Fe-Ni-Pd-Pt compound FeNi₂PdPt [P2₁/m] by r2SCAN → mean Bader basin volume (Fe) 10.1 Å³, mean Bader basin volume (Ni) 11.1 Å³, mean Bader basin volume (Pd) 14.7 Å³, mean Bader basin volume (Pt) 17.2 Å³
Mn-Pt compound MnPt₈ [Immm] by r2SCAN → mean Bader basin volume (Mn) 9.7 Å³, mean Bader basin volume (Pt) 15.8 Å³
BiO₈Si₂Zr [I-4m2] by r2SCAN → mean Bader basin volume (Bi) 13.4 Å³, mean Bader basin volume (Zr) 9.8 Å³, mean Bader basin volume (Si) 2.9 Å³, mean Bader basin volume (O) 13.8 Å³
Pd2Ag6Au [P42/mnm] by r2SCAN → mean Bader basin volume (Pd) 16.9 Å³, mean Bader basin volume (Ag) 16.2 Å³, mean Bader basin volume (Au) 18.8 Å³
Sr-Zn-In compound Sr₂Zn₃In₅ [Ibam] by r2SCAN → mean Bader basin volume (Sr) 21.0 Å³, mean Bader basin volume (Zn) 21.7 Å³, mean Bader basin volume (In) 28.2 Å³
zirconium rhodium germanide Zr₄RhGe [I422] by r2SCAN → mean Bader basin volume (Zr) 18.5 Å³, mean Bader basin volume (Rh) 22.9 Å³, mean Bader basin volume (Ge) 21.9 Å³
La2PdSi [P21/m] by r2SCAN → mean Bader basin volume (La) 24.7 Å³, mean Bader basin volume (Pd) 27.8 Å³, mean Bader basin volume (Si) 28.6 Å³
BiFS [P3m1] by r²SCAN+rVV10 → mean Bader basin volume (Bi) 20.3 Å³, mean Bader basin volume (S) 27.1 Å³, mean Bader basin volume (F) 12.7 Å³
Cl₂Hg₂P [C2/m] by r²SCAN+rVV10 → mean Bader basin volume (Hg) 23.5 Å³, mean Bader basin volume (P) 19.1 Å³, mean Bader basin volume (Cl) 25.9 Å³
tantalum vanadium fluoride TaVF₆ [R-3m] by r²SCAN+U → mean Bader basin volume (Ta) 11.4 Å³, mean Bader basin volume (V) 10.4 Å³, mean Bader basin volume (F) 15.9 Å³
Ca6Pt2Au [Immm] by r2SCAN → mean Bader basin volume (Ca) 16.9 Å³, mean Bader basin volume (Pt) 52.3 Å³, mean Bader basin volume (Au) 53.1 Å³
Hf4NiZn3 [P4/mmm] by r2SCAN → mean Bader basin volume (Hf) 16.0 Å³, mean Bader basin volume (Ni) 17.9 Å³, mean Bader basin volume (Zn) 18.6 Å³